formula	symmetry	system	method	atomic volume [Å^3/atom]
ZnCuAgSiSe$_{4}$	#82	+0.5% isotropic strain within the (100) plane	DFT-PBEsol	22.2